First-principles data

At the r2SCAN meta-GGA level, cubic MoFe3N4 [Pm-3m] shows a formation energy from the elements of -0.08 eV/atom.
According to r2SCAN meta-GGA, tetragonal Mg2CaSrSi2 [P4/nmm] has an average volume per atom of 24.5 A^3/atom.
According to DFT (PBEsol), triclinic Cr2NiSiO6 [P-1] has a density ρ of 4.88 g cm⁻³.
According to DFT (PBE), rhombohedral CuNi6Ca2 [R-3m] has a formation energy from the elements of -0.15 eV/atom.
According to r2SCAN meta-GGA, Mn2TiAl [Fm-3m] has a max. atomic moment of 2.39 Bohr magnetons, a J_s of 0.71 T and a modulus of the electron spin polarization P(E_F) of 18 %.
According to r2SCAN meta-GGA, monoclinic V2Se2S [C2/m] has a magnetic moment per atom of 0.00 μB per atom.
According to HSE06 hybrid DFT, monoclinic CuLuS2 [Cm] has a computed E_gap of 2.52 eV.
At the r²SCAN+U level, monoclinic WMnLiCl6 [C2] (remark: the magnetic order is undecided) shows a max. atomic moment of 4.47 Bohr magnetons, a J_s of 0.11 T and an energy change from FM to the most stable non-FM ordering of -3 meV per magnetic atom.